Simulation summary

## ordered In<sub>0.5</sub>Sc<sub>0.5</sub>N in P-4m2, #115, on the lattice of InGaN2
LDA results
total (electronic + ionic) dielectric constant: 10.8

## Ga<sub>2</sub>AlP<sub>2</sub>N in I-4m2, #119
PBEsol results
remark: doubtful
total (electronic + ionic) dielectric constant: 15.0

## AlIn2P2As in I-4m2
PBEsol results
remark: doubtful
total (electronic + ionic) dielectric constant: 13.9

## ordered AlAs<sub>0.5</sub>Sb<sub>0.5</sub> in P-4m2, #115
PBEsol results
remark: doubtful
total (electronic + ionic) dielectric constant: 13.0

## rock-salt PbTe in Fm-3m
PBEsol results
remark: doubtful
total (electronic + ionic) dielectric constant: 192.7
experiment: static permittivity 412 (rock salt, 300 K)

## LiN<sub>3</sub> in R-3m, #166
PBEsol results
total (electronic + ionic) dielectric constant: 8.8

## In<sub>2</sub>ScN<sub>3</sub> in P-3m1, #164
PBEsol results
remark: doubtful
total (electronic + ionic) dielectric constant: 40.0

## rock-salt SrS in Fm-3m, +4.5% biaxial strain in the (111) plane, other dimensions held
PBEsol results
total (electronic + ionic) dielectric constant: 14.1
experiment: unstrained SrS (Fm-3m): static permittivity 9.4

## zinc-blende BP in F-43m, #216, +3% biaxial strain in the (001) plane, other dimensions held
PBEsol results
total (electronic + ionic) dielectric constant: 9.4
experiment: unstrained BP (zincblende, F-43m): static permittivity 11 (300 K)

## wurtzite GaN, +0.8% biaxial strain in the (11-20) plane
PBEsol results
total (electronic + ionic) dielectric constant: 10.6
experiment: unstrained GaN (2H, P63mc): static permittivity 8.9

## ordered AlSb<sub>0.25</sub>As<sub>0.75</sub> in P-43m, #215
PBEsol results
remark: doubtful
total (electronic + ionic) dielectric constant: 12.6

## Al4AsSb3 in P-4m2
PBEsol results
remark: doubtful
total (electronic + ionic) dielectric constant: 13.4

## Na<sub>2</sub>In<sub>2</sub>SeS<sub>3</sub> in Cm, #8
PBEsol results
total (electronic + ionic) dielectric constant: 15.5

## YScAl<sub>2</sub>N<sub>4</sub> in R-3m, #166
PBEsol results
total (electronic + ionic) dielectric constant: 34.4

## BaSr<sub>2</sub>Al<sub>3</sub>Si<sub>3</sub>H<sub>3</sub> in R3, #146
LDA results
remark: doubtful
total (electronic + ionic) dielectric constant: 20.1

## LiIS<sub>3</sub> in P6<sub>3</sub>, #173
PBEsol results
total (electronic + ionic) dielectric constant: 60.5

## CsRb<sub>2</sub>Cl<sub>3</sub> in P-3m1, #164
PBEsol results
total (electronic + ionic) dielectric constant: 8.3

## zinc-blende CdS, +3% biaxial strain in the (001) plane
PBEsol results
remark: doubtful
total (electronic + ionic) dielectric constant: 10.2
experiment: unstrained CdS (wurtzite, P63mc): static permittivity 8.7 (298 K, clamped)

## HfGeO<sub>4</sub> in Cmmm, #65
PBEsol results
total (electronic + ionic) dielectric constant: 20.4

## MgCdBeS<sub>3</sub> in P3m1, #156
PBEsol results
total (electronic + ionic) dielectric constant: 8.6

## YPS<sub>4</sub> in I-4, #82
PBEsol results
total (electronic + ionic) dielectric constant: 13.7

## half-Heusler HfPtGe
PBEsol results
total (electronic + ionic) dielectric constant: 20.2

## MgZn2Se3 in I-4m2
PBEsol results
total (electronic + ionic) dielectric constant: 9.2

## B<sub>2</sub>PN in Cm, #8
PBEsol results
remark: doubtful
total (electronic + ionic) dielectric constant: 9.8